DD-PBE0 on HSE06 geometries run on wurtzite AlN (P63mc, hexagonal), iridium substituting for aluminum, charge 0, spin 1, about C3v symmetry, nucleus: Al with 4 N at 1.89 to 1.90 Å, 5.4 Å from the atom with the most spin, mean of 3 alike (remark: the isotropic part lacks core polarization) finished: isotropic hyperfine parameter a for ²⁷Al = 0.39 MHz, ²⁷Al anisotropic hyperfine constant b (A∥ = a + 2b) = 0.13 MHz
hybrid DFT (HSE06) run on near-interfacial In DB backed by one O and two As in the Al2O3/InAs(001) heterostructure (In-terminated substrate), 0.5 Å inside InAs from interface 2, where its bottom cation-terminated (001) surface meets Al2O3 (remark: one site in one model; one charge is only metastable; a nearby site is lower; a lower state of another sort isn't counted; this method failed its lab check on Si and SiC) finished: E_t − E_v (+1/0), InAs = 1.07 eV, thermodynamic transition level (+1/0), energy below the conduction band edge of InAs = -0.83 eV, (+1/0) charge transition level above the VBM of amorphous Al2O3 = 2.90 eV, (+1/0) charge transition level below the CBM of amorphous Al2O3 = 2.54 eV
r2SCAN+rVV10//rev-vdW-DF2 run on reaction Al(hfac)* → Al* + hfac* on Al/Cu-terminated η2-CuAl(001) (axes b < c < a), hfac: hexafluoroacetylacetonate (remark: this method puts whole depositions too far uphill) finished: ΔE_rxn (species adsorbed separately) = 0.58 eV
ωB97M-V//r2SCAN+rVV10 run on β-PbF2(111) surface, reaction Pb* + 2 F* + 2 HCl(g) → Pb vacancy + PbCl2(g) + 2 HF(g) at a top Pb atom (originally bonded to 7 F), periodic surface cell, 1.35 nm² in area (remark: r2SCAN+rVV10 missed its lab check on which materials etch; may include a rearrangement of the surface; the vacancy's form may be peculiar to r2SCAN+rVV10) finished: net reaction energy per atom removed = 2.05 eV
r2SCAN ΔSCF on r2SCAN+rVV10 geometries run on bare monoclinic HfO2(-111), F atom (in F4Ta; bonded to Ta; one of 2 alike) of reacted TaF5 (split into F4Ta (on Hf and O) and F (on Hf)), coverage 0.76 per nm² (remark: its lab check passed, but had no case like this; other products may be lower) finished: F 1s binding energy (referenced to the vacuum level of the adsorbate-free surface, calibrated to one measured line) = 689.99 eV
DFT (r2SCAN) run on an O vacancy near the interface of HfO2 on GaN(0001), 1.5 Å into the amorphous HfO2 from interface 2, the N face, (000-1), of GaN against HfO2, at a site bonded to 3 Hf (remark: one site in one model; the defect moves or rebonds away from this site; the same calculation in HSE06 missed its lab check) finished: E_t − E_v (+1/0), GaN = 1.56 eV
hybrid DFT (HSE06) run on Si2N2O (Cmc21), Cu migration by the interstitial mechanism, path: the lowest for long-range travel along one line, charge 0 (remark: not checked against measurements) finished: migration energy ΔE_m = 0.28 eV, pressure derivative of the migration barrier, dE_m/dP = 1.1 Å³
ωB97X-D3(BJ) run on MoHF5 + H2 → MoH2F4 + HF (gas-phase protonolysis) finished: length of the reacting Mo–F bond in the first reactant = 1.83 Å, Mo-F Mayer BO (reacting bond, reactant 1) = 0.94, Mo Hirshfeld charge (first reactant) = 1.06 e, length of the reacting H–H bond in the second reactant = 0.76 Å, H–H Mayer BO (reacting bond of reactant 2) = 1.00
rev-vdW-DF2 run on bare RuAl(110) surface, ordered monolayer of the thiol C11H24OS (R-SH → RS* + ½ H2, R = 11-hydroxyundecyl), molecular coverage 3.99 nm⁻², 1 per periodic cell (remark: r2SCAN+rVV10's magnetism here may be an artefact) finished: no. of gauche bonds in tails = 0 per cell, average number of bonds to the surface = 2 per molecule, average distance from the adsorbate's S to the surface Ru atoms it is bonded to = 2.34 Å
r2SCAN with semicore states run on amorphous In-Zn oxide (In:Zn = 1:5), O atom (bonded to 2 In and 2 Zn at 1.97 to 2.31 Å), defect-free, quenched sample 3 (remark: such values missed their lab check; a learned potential made the glass) finished: ¹⁷O NMR quadrupolar coupling parameter C_Q = 3.03 MHz
hybrid DFT (HSE06) run on interstitial H in non-crystalline In-Ge oxide of metal ratio In:Ge = 5:1, averaged over sites (remark: a learned potential made the glass; not checked against measurements) finished: minimum one-hop energy barrier, proton to another O atom, q = +1 = 0.69 eV
DFT (PBEsol) run on nonpolar Pbcn phase of Hf0.5Zr0.5O2 with 6.25% cation-site Al and 3.12% anion-site H substitution, no applied stress, one SQS realization with cell contents Hf15Zr15Al2O62H2 (remark: not checked against measurements) finished: shortest pseudocubic lattice parameter = 4.933 Å, pseudocubic lattice parameter b_pc, with a_pc ≤ b_pc ≤ c_pc = 5.162 Å, long-axis lattice parameter of the pseudocubic cell = 5.643 Å